Simulation summary

HfZrO4 (Pc) was studied in vdW-DF, where its cell volume per atom equals 11.8 Å³/atom.